Computed values

According to HSEsol, HgPb26Se27 [Fm-3m] (non-spin-polarized) has a ΔEf of -0.58 eV/atom.
At the r2SCAN+rVV10 level, Ga6Sc12CsTe12 [P-62m] shows an atomic volume of 28.4 Å³ per atom.
At the r2SCAN+U level, Mg4W3O14 [C2/c] (element: O) shows a surface V_O formation energy of 1.63 eV.
According to r2SCAN+rVV10, Ag2RaGeS4 [P3_121] has a ΔEf of -0.91 eV/atom.
According to r2SCAN with the RPA's correction, a neutral Pd vacancy in TiTaPd6 [P63/mmc] has a Pd vacancy formation energy with RPA correction of 2.45 eV.
At the r2SCANh level, Sn8Zn7Cu15PbAgS32 [P1] shows a crystal density of 4.72 g/cm3.
According to r2SCAN, with the LDA for the positron, B13C3N12 [P-3m1] has a positron lifetime in the defect-free lattice of 222 ps.
According to DFT-HSE06, BeAs2O6 [C2] has a ΔEf of -1.55 eV/atom.
At the r2SCAN, against HSE06's band edges level, N on O's site in La2Zr2O5SeS [Cmcm] shows an EA − EV of the dopant of 0.35 eV and a deepest defect level measured from the nearest band edge of 0.35 eV.
At the DFT-r2SCAN level, Zr2CrMgN4 [I-4m2] shows a ΔEf of -1.46 eV/atom.
At the DFT-r2SCAN level, TiBe4N4 [P2/c] shows a ΔEf of -1.20 eV/atom.
At the DFT-HSE06 level, Ba4P2S [Cc] shows a computed Eg of 1.84 eV.